DFT results

formula, space group, case, method, remark, result, observed
YbOs₂Si (ytterbium osmium silicide), #63, -, DFT-r2SCAN, -, atomic volume 16.2 Å3/atom, -
LiMnCrS₄ (lithium manganese chromium sulfide), #74, -, DFT-PBE, -, calculated bandgap 0.00 eV, -
Au2Be, I4/mmm, -, DFT-r2SCAN, -, atomic volume 14.3 Å3/atom, -
Sc2NiH9, Immm, -, DFT-r2SCAN, -, formation energy -0.09 eV per atom, -
LaLuIrO₆ (lanthanum lutetium iridium oxide), #149, -, DFT-r2SCAN, -, atomic volume 14.5 Å3/atom, -
RbInSn2Se6, P1, -, r2SCAN+rVV10, -, volumetric mass density 4.84 g cm⁻³; energy relative to competing phases 7 meV atom⁻¹; E_coh per atom 3.37 eV per atom, "RbInSn2Se6 (trigonal): density 4.832 g/cm³ (single crystal, calculated from X-ray cell)"
F₆NaP, #176, -, DFT-r2SCAN, -, magnetic moment per atom 0.00 μB/atom, -
RbS₅SbY₂, #14, -, DFT-r2SCAN, -, formation energy -1.71 eV per atom, -
CaFeOSe, #36, -, DFT-r2SCAN, -, largest altermagnetic band splitting 0.10 eV; average AM spin splitting 0.008 eV; energy by which the lowest altermagnetic ordering is favored over its best non-AM competitor 1.4 meV per magnetic atom, -
Pb₂MnF₆ (lead manganese fluoride), #12, -, r2SCAN+U, -, calculated E_g^dir 2.45 eV, -
WO₃ (tungsten oxide), #183, -, DFT-HSE06, -, magnetic moment per atom 0.00 μB/atom, -
NaMnF4, C2/c, -, r2SCAN+U, -, calculated E_g^dir 3.02 eV, -
Tl₂AgFeF₆ (thallium silver iron fluoride), #225, -, r2SCAN+rVV10, -, magnetic moment per atom 0.00 μB/atom, -
CrReRuP (chromium rhenium ruthenium phosphide), #82, without spin polarization, DFT-r2SCAN, -, shear elastic modulus 104 GPa; elastic modulus 280 GPa, -
Tl2CdSe4, I-4, -, r2SCAN+rVV10, the crystal is unstable, energy release (−ΔE) on reactive uptake of O₂ 3.13 eV per molecule, -
K₂CuMnCl₆ (potassium copper manganese chloride), #55, -, r2SCAN+rVV10, -, site magnetic moment (max.) 4.22 μ_B; magnetization 0.20 T; magnetic energy difference ΔE = E_other − E_FM (lowest-energy other order) 11 meV per magnetic atom, -
K₂FeBeH₆ (potassium iron beryllium hydride), #164, without spin polarization, DFT-r2SCAN, -, volumetric mass density 2.21 g cm⁻³; E_coh per atom 2.74 eV per atom, -
mullite-type Bi₂Ga₄O₉, -, -, DFT-r2SCAN, -, magnetic moment per atom 0.00 μB/atom, -
Na(HF)₂F·H₂O, #20, -, r2SCAN+rVV10, -, magnetic moment per atom 0.00 μB/atom, -
Rb₂LiFeCl₆ (rubidium lithium iron chloride), #127, -, r2SCAN+U+rVV10, -, volumetric mass density 3.04 g cm⁻³, -
BiSbTe₄Tl₂, #166, -, DFT-HSE06, -, calculated bandgap 0.52 eV, -
wurtzite FeN, #186, -, DFT-PBE, -, formation energy -0.02 eV per atom, -
AlO₈RbTe₂, #12, -, DFT-r2SCAN, -, atomic volume 16.2 Å3/atom, -
Pr5Si3O12N, Pm, -, DFT-r2SCAN, -, formation energy -3.37 eV per atom, -